Simulation summary

[r²SCAN+rVV10//rev-vdW-DF2] H loss from adsorbed cyclopentadienyl to give cyclo[CCHCHCHCH]* and H* on Ir(100) (remark: not checked against measurements): reaction energy (each species adsorbed separately) = 0.51 eV
[HSE06 on r²SCAN geometries] amorphous In-Ga oxide (In:Ga = 1:1), In atom (bonded to 5 O; 3.03 Å from the defect) at an O vacancy holding one H (charge +1; as H on metal; the missing O was bonded to 3 In and 1 Ga; nearest metals In at 2.5 Å, In at 2.5 Å, In at 2.7 Å, Ga at 2.7 Å and In at 3.0 Å) (remark: such values missed their lab check, which had only other elements; a learned potential made the glass; includes a lasting rearrangement of the glass): quadrupole coupling C_Q of ¹¹⁵In = -132 MHz
[DFT (r2SCAN)] HfSi2 [Cmcm], free-standing 1.48 nm diameter [100] nanowire, 39 atoms per repeat, as Hf13Si26 (remark: partly reconstructed from the ideal cut): mean change in bond length on relaxing from the ideal cut = 0.3 %, largest distance between nuclei across the wire = 13.9 Å
[rev-vdW-DF2//r²SCAN+rVV10] alpha-cristobalite SiO₂ (101) surface, single silanol coverage 4.9 /nm², reaction O-AlH2(NMe3)* + O3 → O-AlH(NMe3)(OOOH)* (oxidant's insertion; following O-H* + AlH3(NMe3) → O-AlH2(NMe3)* + H2; the grafted Al is bonded to one O of the surface), 1.63 nm² supercell (remark: not checked against measurements): adsorption energy before reaction (negative if bound) = -0.30 eV, reaction energy (from the separated reactants to the product) = -3.83 eV, reaction energy (from the separated reactants to the product, at the best site found) = -3.98 eV
[TASK] vacant N site near the interface of Si₃N₄ on both polar faces of GaN, 1.4 Å into the GaN from its (0001) gallium-face interface with Si₃N₄ (interface 1) (remark: one site in one model; the defect moves or rebonds away from this site; the same calculation in HSE06 missed its lab check): transition level above valence band of GaN (+1/-1) = 2.18 eV
[rev-vdW-DF2] Ti(CH₃)Cl(ads) on the mixed Si–Ti termination of C54-TiSi₂(131) (unit cell edges a < b < c): shortest bond from adsorbate Ti to surface Si = 2.50 Å, shortest bond from adsorbate Ti to surface Ti = 2.85 Å, shortest bond from adsorbate C to surface Ti = 2.30 Å, shortest bond from adsorbate Cl to surface Ti = 2.46 Å, Ti-C bond length within the adsorbate = 2.17 Å, longest C-H bond length within the adsorbate = 1.12 Å
[HSE06 ΔSCF on r²SCAN+rVV10 geometries] pristine InAs (110) facet, C atom (in C2H6Al; bonded to 3 H and Al; C-Al 1.95 Å) of the adsorbed product of the step AlMe3 → AlMe2* + Me*, adsorbed at an areal density of 0.64/nm² (remark: its lab check passed, but had no case like this; the product may have lower forms): core-level C 1s binding energy (from the vacuum level of the adsorbate-free surface, calibrated to one measured line) = 288.16 eV
[DFT (r2SCAN)] cubic Si [Fd3̄m], N substituting for Si at an undissociated 60° dislocation, Burgers vector 1/2⟨110⟩, line along ⟨110⟩, glide plane (111), core structure: glide set, with a 5/7 ring and its core atoms paired along the line, one defect per 15.4 Å of line: distance from N to its nearest atom (at the core, charge 0) = 1.77 Å, Löwdin charge of N (at the core, charge 0) = -0.90 e, Hirshfeld moment of N (at the core, charge 0) = 0.04 μB, distance of its best site from the core's centre (charge 0) = 3.8 Å, excess Voronoi volume of its best site in the clean core (charge 0) = -8.1 %
[r²SCAN+rVV10] clean Cu(110), reaction N2H4 → NH2* + NH2* (dissociative adsorption), 1.08 nm² supercell (remark: a structure isn't fully relaxed): N-N distance at the transition state (a bond that the reaction breaks) = 1.98 Å, lower bound on the transition state's imaginary frequency = 475 cm-1
[hybrid DFT (HSE06)] o-HfO₂ [Pca2₁], N-N pair (N_{O}–N_{O}), charge +1, spin 1/2, on the O site with 3 Hf at a mean 2.10 Å and the O site with 3 Hf at a mean 2.10 Å, about C1 symmetry, nucleus: N with 1 N at 1.37 Å and 4 Hf at 2.17 to 2.90 Å, part of the defect, 1.37 Å from the atom with the most spin (remark: the electron may be partly the host's own): isotropic ¹⁴N hyperfine coupling a = 4.68 MHz, axial ¹⁴N hyperfine coupling b (A∥ = a + 2b) = 14.4 MHz, net spin on the atom (in its Voronoi cell) = 0.281 electrons, net s spin on the atom (in its PAW sphere) = 0.005 electrons, net p spin on the atom (in its PAW sphere) = 0.174 electrons
[r²SCAN + one-dimensional multiphonon theory with HSE06 coupling] zinc-blende ZnS [F4̄3m], Pb substitutional on Zn, net spin moment: 1 μB for charge +1, 0 μB for charge 0 (remark: other routes probably dominate; depends on where the coupling is taken; such values missed their lab check badly, and real capture can be far faster): direct multiphonon capture cross-section at 300 K (hole capture at charge 0) = 1.8e-19 cm²
[hybrid DFT (HSE06)] hexagonal La₂O₃, Ge-Y pair (Ge_{La}–Y_{La}), charge 0, spin 1/2, about Cs symmetry, nucleus: La with 7 O at 2.37 to 2.83 Å, 3.87 Å from the atom with the most spin, mean of 2 alike (remark: this charge is never the stable one; the isotropic part lacks core polarization): principal ¹³⁹La hyperfine value (smallest in size) = 6.46 MHz, principal ¹³⁹La hyperfine value (middle in size) = 6.65 MHz, principal ¹³⁹La hyperfine value (largest in size) = 9.97 MHz
[PBEsol ΔSCF on r²SCAN+rVV10 geometries] OH/H-terminated Si₀.₅Ge₀.₅(100) (OH on Si and H on Ge of each dimer, alternating sides along the row), F atom (in F4S, which has no bond to the surface; bonded to S; one of 2 alike) of reacted SF6 (split into F4S (with no bond to the surface) and 2 × F (on Si)), adsorbed at an areal density of 0.82/nm² (remark: not checked against measurements; one random arrangement of the alloy; other products may be lower; less sure, as electrons probably drifted into a level that the hole pulls down): core-level F 1s binding-energy shift (relative to F bonded to S in gaseous SF6) = -2.15 eV
[HSE06 on r²SCAN geometries] gallium zinc oxide (amorphous, 1 Ga per 5 Zn), O atom (bonded to 4 Zn at 1.93 to 2.04 Å), quenched structure 7, no defects (remark: such values missed their lab check; a learned potential made the glass): quadrupole coupling C_Q of ¹⁷O = 2.57 MHz
[PBEsol ΔSCF on r²SCAN geometries] C [Fd-3m], B on C's site next to Sn on C's site, charge +1, atom: Sn with 6 C at 1.90 to 2.48 Å and 1 B at 2.01 Å, part of the defect (remark: such values missed their lab check, which had only other elements; one k-point can split like atoms by about 0.3 eV): core-level Sn 3d binding-energy shift (relative to Sn on C's site at charge 0) = 1.76 eV
[RPBE on r²SCAN geometries] hexagonal Hf [P6₃/mmc], Ag diffusion via vacancies, substitutional on the Hf site, paired with V_Hf (remark: the same calculation in r2SCAN missed its lab check on differences between solutes): activation energy of diffusion with equilibrium vacancies = 3.04 eV, activation energy of diffusion at a fixed vacancy concentration = 0.80 eV